{"formula": "(0001)-oriented Ca3PbSe4 surface", "sg": "R-3m, #166", "xc": "DFT (r2SCAN)", "surface energy σ [J/m^2]": 0.41}
{"formula": "(10-17)-oriented Sc8C3N surface", "sg": "R-3m, #166", "xc": "DFT (r2SCAN)", "surface energy σ [J/m^2]": 1.70}
{"formula": "Li3Zn2Sn4", "sg": "P63/mmc", "case": "(0001) surface", "xc": "r2SCAN+rVV10", "surface energy σ [J/m^2]": 0.71}
{"formula": "(101)-oriented SrAg2In5 surface", "sg": "Immm, #71", "xc": "DFT (r2SCAN)", "surface energy σ [J/m^2]": 0.59}
{"formula": "(21-3)-oriented alpha-Bi2O3 surface", "sg": "P21/c, #14", "xc": "DFT (r2SCAN)", "surface energy σ [J/m^2]": 0.42}
{"formula": "Na3Pd2O4", "sg": "Cmcm", "case": "(010) surface", "xc": "DFT (r2SCAN)", "surface energy σ [J/m^2]": 0.40}
{"formula": "(110)-oriented kesterite Cu2ZnGeS4 surface", "sg": "I-4, #82", "xc": "DFT (r2SCAN)", "surface energy σ [J/m^2]": 0.62}
{"formula": "Hf2CuSi2", "sg": "C2/m", "case": "(001) surface", "xc": "DFT (r2SCAN)", "surface energy σ [J/m^2]": 1.95}
{"formula": "Ba3Ca4", "sg": "I4/mmm", "case": "(105) surface", "xc": "DFT (r2SCAN)", "surface energy σ [J/m^2]": 0.44}
{"formula": "(100)-oriented LiSbS surface", "sg": "P4/nmm, #129", "xc": "r2SCAN+rVV10", "surface energy σ [J/m^2]": 0.38}
{"formula": "(001)-oriented Ta2Ni9Cu surface", "sg": "P4/mmm, #123", "xc": "DFT (r2SCAN)", "surface energy σ [J/m^2]": 2.29}
{"formula": "NbOsB", "sg": "Pbam", "case": "(310) surface", "xc": "DFT (r2SCAN)", "surface energy σ [J/m^2]": 3.40}